{"formula": "wurtzite GaN with Ca on 12.5% of the cation sites and Sn on 12.5% of the cation sites", "case": "stress-free, one quasi-random Ga36Ca6Sn6N48 cell, uniform polarization reversal through the layered hexagonal structure", "xc": "HSE06 on r2SCAN+rVV10 geometries", "theoretical VBM–CBM gap (at the transition state) [eV]": 1.7}
{"formula": "perovskite SrZrO3 with 1 Y substituting for Zr and 1 H interstitial per 8 formula units", "case": "lowest arrangement found, stress-free, space group P1, pseudocubic axes a ≤ b ≤ c", "xc": "DFT (PBEsol)", "remark": "not checked against measurements; includes local shifts around the defects", "average a-axis polar displacement of zirconium atoms [Å]": 0.017, "polar displacement parallel to b averaged over zirconium sites [Å]": 0.010, "average Zr polar off-centering along c [Å]": 0.004}
{"formula": "fluorinated α-Al2O3(0001) with 10.2 F/nm²", "case": "ligand transfer F* + BBr3 → Br* + BFBr2, which hands Br to a top Al atom (originally bonded to 2 O and 2 F), 1.37 nm² cell", "xc": "rev-vdW-DF2//r2SCAN+rVV10", "remark": "r2SCAN+rVV10 missed its lab check on barriers; no saddle was found; the starting site has a lower form", "overall barrier including desorption (largest rise from any state to a later one) [eV]": 0.31}
{"formula": "amorphous indium-gallium oxide (2:1 In:Ga)", "case": "In atom (bonded to 6 O at 2.09 to 2.40 Å), defect-free, quenched sample 6", "xc": "DFT (r2SCAN)", "remark": "such values missed their lab check, which had only other elements; a learned potential made the glass; the sign means little, as η is near 1", "nuclear quadrupole interaction constant C_Q(¹¹⁵In) [MHz]": 124, "EFG asymmetry parameter η": 0.97}
{"formula": "CaTiO3 perovskite (1 W_Ti + 1 Ca vacancy per 8 f.u.)", "case": "lowest arrangement found, stress-free, space group P1", "xc": "r2SCAN+rVV10", "remark": "not checked against measurements", "O weight at the valence band maximum (VBM)": 0.95, "fractional contribution of titanium to the conduction band edge": 0.61, "fractional contribution of tungsten to the conduction band edge": 0.29, "fractional contribution of oxygen to the conduction band edge": 0.09}
{"formula": "amorphous Al2O3 on amorphous InGaZn4O7", "case": "Ga atom (bonded to 4 O at 1.82 to 1.90 Å; 3.2 Å from the defect's centre; 3.5 Å into the amorphous InGaZn4O7 from the interface) at an O vacancy with added N (charge +2; spin moment 1 μB; 0.6 Å into the amorphous InGaZn4O7 from the interface) in a stack", "xc": "PBEsol ΔSCF on HSE06 geometries", "remark": "atoms' shifts narrowly missed their lab check; one small model of the interface; includes a wider rearrangement of the stack", "Ga 2p binding energy shift due to initial-state effects, relative to the line averaged over the interior of the amorphous InGaZn4O7 before the defect is introduced [eV]": 0.46, "total minus initial-state Ga 2p BE shift, both measured from the mean line inside the amorphous InGaZn4O7 with the defect absent [eV]": -0.04}
{"formula": "HfI4* → HfI3* + I* on Hf/N-terminated HfN(100)", "xc": "rev-vdW-DF2", "remark": "this method missed its lab check", "activation energy (E_a) relative to the adsorbed reactant state [eV]": 0.72, "apparent activation barrier, referenced to the gas-phase reactant [eV]": -4.08}
{"formula": "wurtzite AlN", "sg": "P63mc", "case": "C on N's site next to Hf on Al's site, charge +1, spin 1/2, about C3v symmetry, nucleus: N with 4 Al at 1.89 to 1.90 Å, 2.94 Å from the atom with the most spin, mean of 3 alike", "xc": "r2SCAN on HSE06 geometries", "remark": "in a test radical the isotropic part was over 25% off the all-electron value", "¹⁴N Fermi contact hyperfine constant [MHz]": 6.27, "nitrogen-14 anisotropic hyperfine parameter (A∥ − a)/2 [MHz]": 3.27}
{"formula": "an extra Co atom in amorphous Ga2O3", "case": "Fermi level at mid-gap", "xc": "HSE06 on r2SCAN geometries", "remark": "not checked against measurements; a learned potential made the glass; this method may prefer other sites", "thermodynamically stable charge state [e]": 2}
{"formula": "barrier-top structure of the gas-phase ligand exchange Ga(C2H5)3 + SiH3N(CH3)2 → Ga(N(CH3)2)(C2H5)2 + SiH3CH2CH3", "case": "singlet path", "xc": "ωB97X-D3(BJ)", "imag. freq. (abs. value) [cm^-1]": 264, "additional inter-reactant Ga–Si bond distance [Å]": 2.69, "MBO(Ga–Si) for the additional bond between reactants 1 and 2": 0.16, "Σq_Hirshfeld (atoms of reactant 1) [e]": 0.05}
{"formula": "oxidation of the Si-Si bond in the silicon cluster model Si(OH)3-SiH2OH by H2O2 in aqueous solution", "case": "3 further explicit waters, etchant at 1 mol/L, multistep oxidation", "xc": "ωB97M-V/C-PCM//B3LYP-D4", "remark": "this method missed its lab check; the change with temperature is unreliable", "common logarithm of the transition-state theory (TST) rate per bond per second in 1 molar etchant at 80 °C": -3.0}
{"formula": "monoclinic ZrO2", "sg": "P21/c", "case": "Ca on Zr's site next to Ta on Zr's site, charge 0, spin 1/2, about C1 symmetry", "xc": "hybrid DFT (HSE06)", "remark": "this charge is never the stable one", "total spin population on the Ca atoms [electrons]": 0.00, "total spin population on the O atoms [electrons]": 1.03, "total spin population on the Ta atoms [electrons]": 0.00, "total spin population on the Zr atoms [electrons]": -0.03}
{"formula": "GaF3 (01-12) with one GaF3 unit added", "case": "reaction Ga* + 3 F* + 2 SiBr4(g) → GaFBr2(g) + 2 SiFBr3(g) at the added Ga atom (originally bonded to 6 F), 2.01 nm² cell", "xc": "rev-vdW-DF2//r2SCAN+rVV10", "remark": "r2SCAN+rVV10 missed its lab check on which materials etch", "energy change of the overall reaction per etched atom [eV]": 0.14}
{"formula": "gallium phosphide GaP", "case": "chlorine substitutional on phosphorus (Cl_P), neutral, Cl relaxed off the site", "xc": "r2SCAN + T-matrix and Boltzmann transport", "remark": "this method missed its lab check; rough, as an atom is too loosely held to be harmonic", "lattice thermal conductivity (LTC) with 1 × 10^17 defects/cm^3 at T = 300 K [W/(m K)]": 102, "lattice thermal conductivity at 300 K for a defect concentration of 1 × 10¹⁸ cm⁻³ [W/(m K)]": 87.7, "κ_lat(300 K) at a defect concentration of 1×10¹⁹ cm⁻³ [W/(m K)]": 54.1, "lattice thermal conductivity at 300 K for a defect concentration of 1 × 10²⁰ cm⁻³ [W/(m K)]": 24.0}
{"formula": "one N atom on free-standing monolayer h-BN with a four-atom hole (one N and its three neighbours) whose 6 rim atoms are replaced by O", "case": "at the transition state for passing through", "xc": "rev-vdW-DF2 on r2SCAN+rVV10 geometries", "remark": "changing places with one of the sheet's atoms may be far easier", "total m_spin [μB]": 3}
{"formula": "gallium nitride GaN", "case": "gallium-indium pair (Ga_i–In_Ga), in its lowest form at each charge", "xc": "hybrid DFT (HSE06)", "remark": "not checked against measurements", "Ω_rel for q = +3 with E_F at the valence-band maximum [Å^3]": 22.2, "relaxation volume for q = +3, E_F at the CBM [Å^3]": 40.5, "slope of defect formation energy vs. (001) biaxial tensile strain, charge state +3, Fermi level at VBM [meV/%]": -510, "minimum ∂E_form/∂ε over orientations, uniaxial tension along [100] with lateral relaxation, charge state +3, Fermi level at E_v [meV/%]": -188, "strain coefficient of the formation energy (tension positive) for uniaxial loading along [100] with free lateral relaxation, most positive over orientations, charge +3, Fermi level at E_V [meV/%]": -166}